Calculated properties

Calculations on gaseous MnCl(CO) (name: carbonylchloromanganese) with G0W0@ωB97X-D3(BJ)//ωB97X-D3(BJ) (remark: not checked against measurements) yield a binding energy of occupied level 7 counted down from the HOMO, degenerate levels counted once of 11.9 eV, a binding energy of occupied level 8 counted down from the HOMO, degenerate levels counted once of 12.1 eV, a binding energy of occupied level 9 counted down from the HOMO, degenerate levels counted once of 12.2 eV, a binding energy of occupied level 10 counted down from the HOMO, degenerate levels counted once of 12.2 eV, a binding energy of occupied level 11 counted down from the HOMO, degenerate levels counted once of 12.5 eV and a binding energy of occupied level 12 counted down from the HOMO, degenerate levels counted once of 15.6 eV. With HISS, we obtain for interstitial O in non-crystalline In-Ga oxide of metal ratio In:Ga = 2:1 (site in which it sits as a peroxide ion with charge 0, the two O atoms having In neighbours at 2.18, 2.23, 2.26 Å and at 2.17, 2.43, 2.56 Å respectively) (remark: a learned potential made the glass; not checked against measurements, and a related check on crystals missed; one site in one model) a (0/2-) charge transition level below the CBM of 1.49 eV. Calculations on an N atom (bonded to 2 H and N, and to Hf of the surface; donating an H bond to O) of intact adsorbed N2H4 on hydroxylated m-HfO2(001) slab with 7.6 bridge-bonded OH per nm² of surface (at a coverage of 0.95/nm²) with HSE06 ΔSCF on r2SCAN+rVV10 geometries (remark: not checked against measurements) yield a N 1s XPS chemical shift referenced to the N atom bonded to N and 2 H in the free N2H4 molecule of -0.15 eV. Calculations on the etch step (*N)2SnF2 + HF(g) + H2O(g) → (*N)SnF3···*NH + H2O(g) (HF adding across the Sn-N back bond, with H2O as the proton's relay; once the site has reacted with 1 HF; Sn in place of the reacting Si atom; the site also has a dative bond to *NH2) on (0001) surface of β-Si3N4 terminated by NH2 (6.0 nm⁻²) and NH (6.0 nm⁻²) (periodic slab with a lateral area of 1.50 nm²) with HSE06-D3(BJ)//r2SCAN+rVV10 (remark: not checked against measurements; a proton is already shared or passed in the adsorbed state) yield an E(slab with both reactants co-adsorbed) − E(slab) − ΣE(isolated molecules) of -1.34 eV. With r²SCAN, we obtain for a complex of a boron substitutional and a germanium substitutional (B(C)–Ge(C)) in carbon (C) in Fd-3m, no. 227 (global-minimum configuration found for each charge state) a (+/0) charge transition level above the VBM of 0.05 eV, a pressure coefficient of the energy separation from the VBM up to the (+1/0) level of 1 meV/GPa and a pressure coefficient of the (+1/0) transition level relative to the conduction band, as depth below the CBM of 4 meV/GPa. With r²SCAN, we obtain for La-for-Ru substitution in amorphous Ru46W28N26 (averaged over sites) (remark: not checked against measurements; a learned potential made the glass; some hops differ from the host atom's; only 1 site gave a value; sites were chosen for an easy hop of the host's atom) an energy gained on bringing a Ru vacancy from far away to a neighbouring site of 2.45 eV. With ωB97M-V//ωB97X-D3(BJ), we obtain for the gas-phase protolysis Al(CH3)2Cl + HN(CH3)2 → Al(N(CH3)2)(CH3)Cl + CH4 a κ_Eckart (highest TS, 100 °C) of 2.8, a κ_Eckart (highest TS, 200 °C) of 1.9, a κ_Eckart (highest TS, 300 °C) of 1.6 and a κ_Eckart (highest TS, 400 °C) of 1.4. With optB88-vdW//rev-vdW-DF2, we obtain for the reaction SiH2(CH3)2* → SiH2CH3* + CH3* on W(110) (remark: the same calculation in rev-vdW-DF2 missed its lab check; it probably has a faster way to split) an energy barrier for the surface reaction from the adsorbed initial state of 0.47 eV and a saddle-point energy with respect to the gaseous reactant of -1.68 eV. With HSE, we obtain for an As vacancy near the interface of In0.5Al0.5As strained in-plane to the In0.5Ga0.5As(001) lattice (5.1 Å deep in In0.5Al0.5As from interface 1, site coordinated by 2 Al and 2 In) (remark: one site in one model; one charge is only metastable; this method missed its lab check) a defect transition level (+1/0) above EV of In0.5Ga0.5As of 0.84 eV, a thermodynamic transition level (+1/0), energy below the conduction band edge of In0.5Ga0.5As of -0.32 eV, a defect transition level (+1/0) above EV of In0.5Al0.5As of 1.06 eV, a thermodynamic transition level (+1/0), energy below the conduction band edge of In0.5Al0.5As of 0.27 eV, a defect transition level (+1/-1) above EV of In0.5Ga0.5As of 0.75 eV and a thermodynamic transition level (+1/-1), energy below the conduction band edge of In0.5Ga0.5As of -0.23 eV. Calculations on the Langmuir–Hinshelwood step cyclo[C(CH2CH)CHCHCHCH](a) + O(a) → cyclo[C(CH2C)CHCHCHCH](a) + OH(a) over Ir(100) with harmonic transition-state theory on RPBE//rev-vdW-DF2 yield a log10 kb (s⁻¹ per site, unit coverages) at 300 °C of 7.6. With r2SCAN+rVV10, we obtain for tetragonal (P42/nmc) ZrO2 with Ce on 12.5% of the cation sites, with the dopants filling adjacent cation planes in turn, normal to the polar phase's a axis (stress-free, Zr28Ce4O64 cell) a mean interatomic distance from Zr to its bonded neighbors of 2.165 Å. With rev-vdW-DF2, we obtain for CH3OH(ads) → CH2OH(ads) + H(ads) on Ru(0001) with 1.3 nm⁻² of preadsorbed 1,5-cyclooctadiene (1.59 nm² cell, cod: 1,5-cyclooctadiene) (remark: this method missed its lab check on clean surfaces' barriers; the clean surface's cell may differ in width) a transition-state destabilization relative to the clean surface, both energies referenced to the gas (positive = less stable) of 0.25 eV.